Task: estimate the RPBE//r2SCAN+rVV10 result for the reaction OH(surface) + HF(g) → F(surface) + H2O(g) on reconstructed SrO-terminated tetragonal SrTiO3(001) after hydroxylation, with bridging OH on two Sr and lattice OH, in which 5.0 OH per nm² have been replaced by F (periodic surface cell, 1.21 nm² in area) (remark: not checked against measurements).
Answer: average ΔE of reaction over the coverage range from zero to the present coverage -0.76 eV and ΔEr averaged over the coverage interval starting at 3.3 nm⁻² and ending at this coverage -0.67 eV

Q: What does RPBE//r2SCAN+rVV10 give for the reaction Cl(g) → Cl(surface) on Ge(111), each top Ge atom capped by one Cl, after adsorption of 1.6 Cl nm⁻² (periodic surface cell, 1.25 nm² in area) (remark: r2SCAN+rVV10 missed its lab check on metals; a rebuilt layer, which a real surface needn't reach)?
A: The average ΔE of reaction over the coverage range from zero to the present coverage is -1.45 eV.

Q: What does RPBE//r2SCAN+rVV10 give for the reaction H(surface) + 1/2 F2(g) → F(surface) + 1/2 H2(g) on F-substituted H/4H-SiC(000-1) (one H atop each outermost C, 1.0 H per nm² replaced) (periodic surface cell, 0.98 nm² in area) (remark: r2SCAN+rVV10 missed its lab check on metals; on the hexagonally stacked one of this polytype's two terraces)?
A: The average ΔE of reaction over the coverage range from zero to the present coverage is -1.26 eV.

Task: estimate the rev-vdW-DF2//r2SCAN+rVV10 result for the reaction S(g) → S(surface) on S-covered Ir(100) at a coverage of 10.2 S atoms/nm², starting from the clean surface (periodic surface cell, 1.18 nm² in area) (remark: r2SCAN+rVV10 missed its lab check).
Answer: average ΔE of reaction over the coverage range from zero to the present coverage -4.90 eV

Q: What does RPBE//r2SCAN+rVV10 give for the reaction HF(g) → HF(surface, split or whole) on GaN(0001), with OH on three in four of the top Ga atoms and H2O on the rest, after adsorbing 1.9 HF per nm² (1.05 nm² cell) (remark: not checked against measurements; a rebuilt layer, which a real surface needn't reach; the polar slab has an unscreened field; the starting surface has a lower form)?
A: The average ΔE of reaction over the coverage range from zero to the present coverage is -1.51 eV.

Q: What does RPBE//r2SCAN+rVV10 give for the reaction F(g) → F(surface) on W(110), with half a layer of O in threefold hollows (2×1), after adsorbing 10.6 F per nm² (1.13 nm² cell) (remark: r2SCAN+rVV10 missed its lab check; a rebuilt layer, which a real surface needn't reach)?
A: The average ΔE of reaction over the coverage range from zero to the present coverage is -4.16 eV.

Q: What does r2SCAN+rVV10 give for the reaction O(surface) + 1/2 S2(g) → S(surface) + 1/2 O2(g) on initially bare α-Al2O3(0001), after replacing 2.9 O per nm² by S (periodic surface cell, 1.37 nm² in area) (remark: not checked against measurements; a rebuilt layer, which a real surface needn't reach)?
A: The average ΔE of reaction over the coverage range from zero to the present coverage is 2.39 eV.

Q: What does RPBE//r2SCAN+rVV10 give for the reaction 1/2 Cl2(g) → Cl(surface) on Cl adsorbed on clean Si(111)-2×2 (adatom and rest-atom structure), 5.2 atoms/nm² (periodic surface cell, 1.53 nm² in area) (remark: r2SCAN+rVV10 missed its lab check on metals; a rebuilt layer, which a real surface needn't reach)?
A: The average ΔE of reaction over the coverage range from zero to the present coverage is -2.26 eV and the ΔEr averaged over the coverage interval starting at 3.9 nm⁻² and ending at this coverage is -1.90 eV.